DFT results

periclase (MgO), Tc_Mg center, charge +2, spin 3/2, about Oh symmetry, nucleus: Mg with 6 O at 2.05 to 2.15 Å, 3.04 Å from the atom with the most spin, mean of 12 alike | PBEsol on HSE06 geometries | CQ(²⁵Mg): -2.07 MHz | site spin magnetisation (Voronoi-cell integration): 0.004 electrons
h-BN (P6₃/mmc, No. 194), Mg_B–C_N complex, at the measured lattice, charge +1, spin 1/2, about Cs symmetry, nucleus: Mg with 3 N at 2.01 to 2.10 Å and 1 C at 2.10 Å, part of the defect, 2.01 Å from the atom with the most spin | PBEsol on HSE06 geometries | CQ(²⁵Mg): -12.0 MHz | site spin magnetisation (Voronoi-cell integration): 0.002 electrons